Simulation summary

At the ωB97M-V//r2SCAN+rVV10 level, the reaction Hf* + CH3CN(g) → Hf(CH3CN)* at a top Hf atom (originally bonded to 6 F; already out on the surface, 6.3 Å from its lattice site) on fluorinated (-111) surface of monoclinic HfO2 with 18.3 F atoms per nm² (reconstructed surface, 1.31 nm² cell) (remark: not checked against measurements; the surface has many rebuilt forms, and lower ones may exist; the surface is metastable, as it has a lower form) shows a reaction energy of the ligand's uptake of -1.32 eV.
At the HSE06-D3(BJ)//r2SCAN+rVV10 level, the reaction Ti(dmae)* + Hdmae(g) → Ti(dmae)2* + H* (on O) (dmae = 2-dimethylaminoethoxide) at a top Ti atom (originally bonded to 5 O) on bare anatase TiO2 (101) slab (1.55 nm² supercell) (remark: not checked against measurements; crowded by its periodic images) shows a reaction energy of the ligand's uptake of -1.52 eV.
According to HSE06-D3(BJ)//r2SCAN+rVV10, the reaction Zr(tfac)* + F* + Htfac(g) → Zr(tfac)2* + HF(g) (tfac = trifluoroacetylacetonate) at the added Zr atom (originally bonded to 6 F) on β-ZrF4(100) + 1 ZrF4 unit (1.54 nm² supercell) (remark: not checked against measurements) has a reaction energy of the ligand's uptake of -0.44 eV.
According to RPBE//r2SCAN+rVV10, the reaction Co* + THF(g) → Co(THF)* at the added Co atom (originally bonded to 4 Cl) on CoCl2(10-14) + 1 CoCl2 unit (1.49 nm² supercell) (remark: not checked against measurements; its electronic state is in doubt) has a reaction energy of the ligand's uptake of -0.38 eV.
At the HSE06-D3(BJ)//r2SCAN+rVV10 level, the reaction Al* + F* + Htfac(g) → Al(tfac)* + HF(g) (tfac = trifluoroacetylacetonate) at the added Al atom (originally bonded to 5 F) on α-AlF3 (01-12) surface with one additional AlF3 unit on it (1.92 nm² supercell) (remark: not checked against measurements; a state may be metastable) shows a reaction energy of the ligand's uptake of -0.42 eV.
At the ωB97M-V//r2SCAN+rVV10 level, the reaction Hf(CH3)* + F* + CH4(g) → Hf(CH3)2* + HF(g) at a top Hf atom (originally bonded to 6 F) on HfF4(-111) (1.78 nm² cell) (remark: not checked against measurements) shows a reaction energy of the ligand's uptake of 2.39 eV.
At the r2SCAN+rVV10 level, the reaction Ni(C2H5)* + Cl* + C2H6(g) → Ni(C2H5)2* + HCl(g) at the added Ni atom (originally bonded to 4 Cl) on NiCl2(10-14) + 1 NiCl2 unit (1.44 nm² supercell) (remark: not checked against measurements) shows a reaction energy of the ligand's uptake of 1.68 eV.
According to ωB97M-V//r2SCAN+rVV10, the reaction GaBr2* + F* + SiBr4(g) → GaBr3* + SiFBr3(g) at a top Ga atom (originally bonded to 6 F) on GaF3(01-12) at its sixfold site (2.01 nm² cell) (remark: not checked against measurements; a state may be metastable) has a reaction energy of the ligand's uptake of 0.17 eV.
At the rev-vdW-DF2//r2SCAN+rVV10 level, the reaction W(CO)4* + CO(g) → W(CO)5* at the added W atom (originally bonded to 4 W) on W(110) with an adatom (1.77 nm² cell) (remark: not checked against measurements; a state may be metastable) shows a reaction energy of the ligand's uptake of -1.32 eV.
According to ωB97M-V//r2SCAN+rVV10, the reaction Al(THF)* + THF(g) → Al(THF)2* at a top Al atom (originally bonded to 3 F and 3 O) on fluorinated α-Al2O3(0001) with 10.2×10¹⁴ F/cm² (reconstructed surface, 1.37 nm² cell) (remark: not checked against measurements; a state may be metastable; the surface has many rebuilt forms, and lower ones may exist) has a reaction energy of the ligand's uptake of -0.57 eV.
According to HSE06-D3(BJ)//r2SCAN+rVV10, the reaction Ni* + F* + SiH4(g) → NiH* + SiH3F(g) at a top Ni atom (originally bonded to 5 F) on (110) surface of NiF2 (1.20 nm² supercell) (remark: not checked against measurements) has a reaction energy of the ligand's uptake of 0.01 eV.
According to r2SCAN+rVV10, the reaction Sn* + THF(g) → Sn(THF)* at a top Sn atom (originally bonded to 5 O and 1 F) on fluorine-terminated rutile SnO2(110) at 9.3 F nm⁻² (1.29 nm² supercell) (remark: not checked against measurements; a state may be metastable; sensitive to the slab's thickness) has a reaction energy of the ligand's uptake of 0.58 eV.
At the RPBE//r2SCAN+rVV10 level, the reaction Cu* + Br* + Hacac(g) → Cu(acac)* + HBr(g) at a top Cu atom (originally bonded to 3 Br) on (110) surface of CuBr (1.78 nm² supercell) (remark: not checked against measurements; the whole slab distorted, so it may not be the real surface) shows a reaction energy of the ligand's uptake of 1.74 eV.
At the RPBE//r2SCAN+rVV10 level, the reaction Cu(NMe3)* + NMe3(g) → Cu(NMe3)2* at a top Cu atom (originally bonded to 3 Cl) on CuCl(110) (1.60 nm² cell) (remark: not checked against measurements; the whole slab distorted, so it may not be the real surface) shows a reaction energy of the ligand's uptake of 0.13 eV.
According to HSE06-D3(BJ)//r2SCAN+rVV10, the reaction Al(OCH3)* + F* + Si(CH3)3(OCH3)(g) → Al(OCH3)2* + SiF(CH3)3(g) at a top Al atom (originally bonded to 3 N and 3 F) on (0001) surface of AlN with an F : top-Al ratio of 3 : 4 (1.33 nm² supercell) (remark: not checked against measurements; a state may be metastable; the polar slab has an unscreened field) has a reaction energy of the ligand's uptake of -0.61 eV.